Formula  Space group  System  Theory  Remark  Enthalpy of formation [eV/atom]
tetragonal Li5PS  P4/mmm, No. 123  -  RPA@r2SCAN  -  -1.10
monoclinic LiCdBr3  C2/m, No. 12  -  r2SCAN+D3(BJ)  -  -1.43
monoclinic HfCo3Si4  Pm, No. 6  -  PET-OMat-S (machine-learned potential)  doubtful: it relaxed to a cell whose proportions differ from the given one's by over 8%  -0.43
tetragonal Sc2FeAl4Ge2  I4/mmm, No. 139  -  MACE-MPA-0 (machine-learned potential)  -  -0.54
cubic Na2LaRuO6  Fm-3m, No. 225  -  r2SCAN  -  -1.77
trigonal Hf3TiS2Se6  P3m1, No. 156  -  SOGGA11  doubtful: it includes the strain energy of another functional's geometry  -1.34
tetragonal Y2ScBN4  I-4m2, No. 119  -  TPSS  doubtful: it includes the strain energy of another functional's geometry  -0.89
orthorhombic SnSi2O6  C222, No. 21  -  r2SCAN  -  -2.49
KNaCdSnS4  C2  -  PBEsol  -  -0.77
monoclinic NaIn2Br3  C2/m, No. 12  C2 ordering, 50% unlike pairs  SevenNet-l3i5 (machine-learned potential)  -  -1.04
In3BAl2Sb6  Pmm2  -  PBEsol  -  0.08
YSc2GaN4  P1  P1 order with 50% unlike pairs  r2SCAN  -  -1.57
HfTiGe  P-62m  -  PET-MAD-S 1.6 (machine-learned potential)  -  -0.73
Sn4GeTe5  I4/mmm  -  PBEsol  -  -0.23
tetragonal ScInAl2N4  P4/mmm, No. 123  -  WC  doubtful: it includes the strain energy of another functional's geometry  -1.12
Ir4SiGe  Pmn21  -  AM05  doubtful: it includes the strain energy of another functional's geometry  -0.33
monoclinic SnGe2Br6  C2/m, No. 12  -  rSCAN  doubtful: it includes the strain energy of another functional's geometry  -0.75
orthorhombic Cu2TeS  Cmc2_1, No. 36  -  HSE06  doubtful: it includes the strain energy of another functional's geometry  -0.11
rhombohedral Cd4HgS5  R-3m, No. 166  -  vdW-DF  doubtful: it includes the strain energy of another functional's geometry  -0.58
orthorhombic RuRhNiAg  Cmm2, No. 35  -  PBEsol  -  0.39
rhombohedral Cr2SnC  R3m, No. 160  -  HSE06  -  0.18
Mg5Ni6Al  Immm  -  r2SCAN+rVV10  -  -0.17
monoclinic Ge5SnSTeSe4  Cm, No. 8  -  PBEsol  -  -0.25
triclinic Si20H46N2O2Zn2  P-1, No. 2  -  rVV10  -  -0.12
tetragonal PdTl2Br4Cl2  I4/mmm, No. 139  -  PET-OMAD-S (machine-learned potential)  -  -0.69
tetragonal Rb2AgBr7  I4/mmm, No. 139  -  PET-MAD-S 1.6 (machine-learned potential)  -  -1.04
rhombohedral CaLa2HfO6  R-3, No. 148  -  vdW-DF-cx  -  -3.71
Mo2Co3Si  P63/mmc  -  r2SCAN  -  -0.20
trigonal Rb2NaCoH6  P-3m1, No. 164  -  BEEF-vdW  -  -0.17
Co3Ni5B8  Cm  -  PET-OMat-S (machine-learned potential)  -  -0.29
Nb2VPt  P42/mmc  spins ferromagnetic  PBEsol  -  -0.37
cubic MoCr4Al  F-43m, No. 216  -  optPBE-vdW  -  -0.05